Simulation summary

r2SCAN+rVV10 predicts that Ba12Rh5Ag (C2/m) has a resistivity times mean free path along worst axis of 39.7 ×10⁻¹⁶ Ω m². r²SCAN predicts that tetragonal FeMn4Nb5 (P4/mmm) has a resistivity times mean free path along worst axis of 22.5 ×10⁻¹⁶ Ω m² and a spin polarisation of current of -23 %. r²SCAN gives orthorhombic CaGeNi4 (Cmmm) a resistivity times mean free path along worst axis of 17.2 ×10⁻¹⁶ Ω m². r²SCAN predicts that orthorhombic Al6Ir5Pt (Cmmm) has a resistivity times mean free path along worst axis of 27.9 ×10⁻¹⁶ Ω m². r²SCAN gives monoclinic Au3Ge4 (C2/m) a resistivity times mean free path along worst axis of 16.3 ×10⁻¹⁶ Ω m². r²SCAN predicts that BaMgGa2Al (I-4m2) has a resistivity times mean free path along worst axis of 33.2 ×10⁻¹⁶ Ω m². r²SCAN predicts that monoclinic Ga3Pt2Sc2Sn (Cm) has a resistivity times mean free path along worst axis of 36.9 ×10⁻¹⁶ Ω m². r²SCAN predicts that orthorhombic HfNb11 (Cmmm) has a resistivity times mean free path along worst axis of 7.76 ×10⁻¹⁶ Ω m². r²SCAN gives tetragonal GeScV (P4/nmm) a resistivity times mean free path along worst axis of 32.5 ×10⁻¹⁶ Ω m² and a spin polarisation of current of 30 %. r²SCAN predicts that monoclinic Pt3Rh4Zn (C2/m) has a resistivity times mean free path along worst axis of 10.1 ×10⁻¹⁶ Ω m². r²SCAN gives Zr3Rh2 (P4/mmm) a resistivity times mean free path along worst axis of 23.7 ×10⁻¹⁶ Ω m². r²SCAN predicts that tetragonal Al2CGe2Y2 (I4/mmm) has a resistivity times mean free path along worst axis of 61.7 ×10⁻¹⁶ Ω m². r²SCAN predicts that Sc8C2N3 (C2/m) has a resistivity times mean free path along worst axis of 59.7 ×10⁻¹⁶ Ω m². r²SCAN gives orthorhombic CuGa3Y2 (Pmm2) a resistivity times mean free path along worst axis of 21.8 ×10⁻¹⁶ Ω m². r²SCAN gives tetragonal In3K2Mg5 (I4/mmm) a resistivity times mean free path along worst axis of 336 ×10⁻¹⁶ Ω m². r²SCAN predicts that MnPtZn (Imm2) has a resistivity times mean free path along worst axis of 48.4 ×10⁻¹⁶ Ω m². r²SCAN predicts that LaZn2 (P63/mmc) has a resistivity times mean free path along worst axis of 23.1 ×10⁻¹⁶ Ω m². r²SCAN predicts that Ca3Ag2Au4 (C2/m) has a resistivity times mean free path along worst axis of 24.6 ×10⁻¹⁶ Ω m². r²SCAN gives Bi2In3O8 (C2/m) a resistivity times mean free path along worst axis of 60.2 ×10⁻¹⁶ Ω m² and a spin polarisation of current of -43 %. r2SCAN+rVV10 predicts that hexagonal MoNbS4 (P-6m2) has a resistivity times mean free path along worst axis of 214 ×10⁻¹⁶ Ω m². r²SCAN gives monoclinic Ba3Ge2Si2 (C2/m) a resistivity times mean free path along worst axis of 113 ×10⁻¹⁶ Ω m². r2SCAN+U gives monoclinic Cl6Cu2MnNa (C2/c) a resistivity times mean free path along worst axis of 197 ×10⁻¹⁶ Ω m² and a spin polarisation of current of 100 %. r²SCAN predicts that tetragonal Ba2IrPd3Sb4 (P-4m2) has a resistivity times mean free path along worst axis of 108 ×10⁻¹⁶ Ω m². r²SCAN predicts that WMoBe4 (P-3m1) has a resistivity times mean free path along worst axis of 20.5 ×10⁻¹⁶ Ω m². r²SCAN predicts that tetragonal AuPdPtZn (P4mm) has a resistivity times mean free path along worst axis of 10.9 ×10⁻¹⁶ Ω m². r²SCAN predicts that tetragonal AuHf2Pd3 (P4mm) has a resistivity times mean free path along worst axis of 27.8 ×10⁻¹⁶ Ω m². r²SCAN gives tetragonal Ag2BaPd4 (I4/mmm) a resistivity times mean free path along worst axis of 23.9 ×10⁻¹⁶ Ω m². r²SCAN gives Zr6ZnIn (P4/mmm) a resistivity times mean free path along worst axis of 14.6 ×10⁻¹⁶ Ω m². r²SCAN predicts that hexagonal C2InSbZr4 (P-6m2) has a resistivity times mean free path along worst axis of 53.8 ×10⁻¹⁶ Ω m². r²SCAN gives orthorhombic CuSiTa (Pnma) a resistivity times mean free path along worst axis of 64.3 ×10⁻¹⁶ Ω m². r²SCAN predicts that Mn3Pd2Au6 (C2/m) has a resistivity times mean free path along worst axis of 17.3 ×10⁻¹⁶ Ω m² and a spin polarisation of current of 48 %. r²SCAN predicts that VCu2 (P6/mmm) has a resistivity times mean free path along worst axis of 41.6 ×10⁻¹⁶ Ω m².